Simulation summary

| Crystal | Symmetry | Functional | Result |
|---|---|---|---|
| orthorhombic C6H4CuNO2 | Fdd2 | r²SCAN+rVV10 | electron DOS mass mde 2.4 m₀; Nc at 300 K 9.6e+19 cm⁻³; energy separation to the next conduction band 0.00 eV; hole eff. mass 4.9 m₀; density of states effective mass of holes 6.2 m₀; effective density of states in the valence band at 300 K 3.8e+20 cm⁻³ |
| rhombohedral MgSbF6 | R-3 | DFT (r2SCAN) | maximum local spin magnetic moment μ_spin within a sphere 0.17 μB |
| Li5CuSe3 | C2/c | DFT (r2SCAN) | E(VB) − E(VB−1) 0.01 eV |
| CaPtGa | Pnma | DFT (r2SCAN) | density of states at the Fermi energy including spin-orbit interaction 0.53 per eV per atom |
| rhombohedral NiAuSe2 | R-3m | DFT (r2SCAN) | mean Bader effective charge QB of Ni 0.59 e; mean Bader effective charge QB of Au 0.03 e; mean Bader effective charge QB of Se -0.31 e |
| YScNiIr | F-43m | DFT (r2SCAN) | mean Y Bader volume 13.8 Å^3; mean Sc Bader volume 10.8 Å^3; mean Ni Bader volume 18.7 Å^3; mean Ir Bader volume 28.3 Å^3 |
| Fr4CmO4 | C2/m | r²SCAN+rVV10 shifted to the HSE06 gap | static refractive index n(0) 2.07; clamped-ion dielectric permittivity ε(∞) 4.29; index of refraction at 589 nm 2.14; optical birefringence (λ → ∞) 0.299; birefringence (λ = 589 nm) 0.430; direct optical absorption onset E_onset at 1 μm⁻¹ 1.93 eV |
| orthorhombic LiNb4O6 | Pmmm | DFT (r2SCAN) | Li–O nearest-neighbor distance 1.99 angstrom; Nb–O nearest-neighbor distance 2.01 angstrom |
| tetragonal GdMg | P4/mmm | DFT (r2SCAN) | absorptive part of the interband relative permittivity at 3 eV 14; absorptive part of the interband relative permittivity at 5 eV 3.4 |
| orthorhombic HfNi5P2 | Immm | DFT (r2SCAN) | bulk modulus B 211 GPa |
| trigonal Sc3ZnGa2 | P-3m1 | DFT (r2SCAN) | Ga 4p electron count per atom (filled states) 2.7; DOS-weighted average of E − EF over occupied Ga 4p states -2.46 eV |
| orthorhombic BiAlO3 | Pcca | DFT (r2SCAN) | electron DOS mass mde 0.39 m₀; Nc at 300 K 6.2e+18 cm⁻³; energy separation to the next conduction band 1.51 eV; hole eff. mass 1.3 m₀; density of states effective mass of holes 2.0 m₀; effective density of states in the valence band at 300 K 7.2e+19 cm⁻³ |